(100)-oriented Ca₂Pd₃ surface in P4/mbm, 7.0 Å thin film by r²SCAN => theoretical band gap 0.00 eV